Within MACE-MPA-0 (machine-learned potential), K2SrC2O6 (R-3m) is found to have a shear modulus (Hill average) of 19.72 GPa, a Young's modulus (Hill average) of 50.73 GPa, an elastic constant C11 of 100.4 GPa, an elastic constant C12 of 37.21 GPa, an elastic constant C13 of 20.72 GPa and an elastic constant C33 of 40.80 GPa.

Pt3PdO3Te (Pm, monoclinic) was studied in MACE-MPA-0 (machine-learned potential) (remark: doubtful: it relaxed to a cell whose proportions differ from the given one's by over 8%), where its shear modulus (Hill average) equals 17.12 GPa and its Young's modulus (Hill average) equals 47.55 GPa.